Simulation summary

crystal  space group  case  expt.  functional  remark  result
BGaP2  P-4m2  on the lattice of GaBAs2  -  MACE-MPA-0 (machine-learned potential)  -  B0 54 GPa
CoMn2Si3  Cmmm  +1.5% uniaxial strain along [100]  -  r²SCAN  doubtful: the average over energy may be far from the value at the Fermi level itself, and can even change the other way  density of states N(E) averaged over approximately EF ± 0.4 eV 0.364 states/eV per atom
K2LiP2Rb3  R-3m  -  -  PET-OMat-S+D3(BJ) (machine-learned potential)  -  E_form -0.32 eV per atom
GeLi4S6Si  P1  -  -  HSE06  -  calculated lowest direct bandgap 3.913 eV
AsB4P3  I-42m  -  -  DD-RSH-CAM  -  calculated lowest direct bandgap 2.023 eV
O5SnW  C2  -  -  LDA  doubtful: it includes the strain energy of another functional's geometry  E_form -2.26 eV per atom
Au4V  C2/m  -  Au4V (Ni4Mo type, I4/m): saturation moment per atom 0.184 μB  r²SCAN  -  net spin moment 0.00 μB/atom
GaHf6InN  P3m1  -  -  r2SCAN+SOC  doubtful: it includes the strain energy of another functional's geometry  E_form -0.59 eV per atom